Crystal; Space group; Case; Theory; Remark; Result
ZrN; No. 225; compressive loading in the [111] direction, uniaxial stress state; DFT-PBEsol; -; "compressive Cauchy stress at a compressive strain of 0.8% 2.56 GPa; compressive Cauchy stress at a compressive strain of 2% 6.41 GPa; compressive Cauchy stress at a compressive strain of 4% 13.0 GPa; compressive Cauchy stress at a compressive strain of 6% 20.1 GPa; compressive Cauchy stress at a compressive strain of 8% 27.4 GPa; compressive Cauchy stress at a compressive strain of 10% 34.2 GPa"
PtAl2; No. 225; C1 fluorite lattice, compression ∥ [111], all other σij = 0; DFT-PBEsol; past the first instability in r2SCAN; "compressive Cauchy stress at a compressive strain of 20% 24.5 GPa; compressive Cauchy stress at a compressive strain of 22% 26.1 GPa"